Formula, System, Method, Remark, Result
cleavage of CH3CHCH2* into CH3CCH2* and H* on the Al/Cu-terminated (101) surface of θ-phase CuAl2, -, r2SCAN+rVV10//rev-vdW-DF2, the same calculation in rev-vdW-DF2 missed its lab check, activation barrier from the adsorbed reactant 0.99 eV; energy of the transition state relative to the gas-phase reactant 0.50 eV
the reaction IrO(CH2CHCHCH2)* → IrO* + CH2CHCHCH2* on Ir(100), -, optB88-vdW//rev-vdW-DF2, "the same calculation in rev-vdW-DF2 missed its lab check; the surface itself rearranges; only an estimate, as no saddle converged", activation barrier from the adsorbed reactant 0.95 eV
Co(CH3NC(CH3)NCH2)(Me-amd)_ad → Co(Me-amd)_ad + CH3NC(CH3)NCH2_ad on a CoSi2(110) slab with a mixed Co/Si top layer, "Me-amd: N,N'-dimethylacetamidinate", rev-vdW-DF2, this method missed its lab check, activation barrier from the adsorbed reactant 0.52 eV
the reaction MoO(acac)* → MoO* + acac* on Mo(321), acac: acetylacetonate, RPBE//rev-vdW-DF2, -, activation barrier from the adsorbed reactant 0.21 eV
cleavage of CH3OH* into CH2OH* and H* on the (111) face of rhodium predosed with 2.5 Me-amd per square nanometre, "1.57 nm² cell, Me-amd: N,N'-dimethylacetamidinate", r2SCAN+rVV10//rev-vdW-DF2, the same calculation in rev-vdW-DF2 missed its lab check on clean surfaces' barriers; the slab's lower magnetic state isn't used, activation barrier from the adsorbed reactant 0.76 eV; reverse activation barrier from the separately adsorbed products 0.97 eV
reaction Ru(EtCp)(dmpd)* → Ru(cyclo[C(CHCH3)CHCHCHCH])(dmpd)* + H* on Ru(0001) precovered with 7.5 CO per nm², "1.59 nm² cell, dmpd: 2,4-dimethylpentadienyl", RPBE//rev-vdW-DF2, "the reactant is unbound in this method, so this means little", activation barrier from the adsorbed reactant 0.47 eV